Zr3Ga4 (Immm) (-1% biaxial strain in the (001) plane) was studied in MACE-MPA-0 (machine-learned potential), where its volume equals 19 Å³/atom.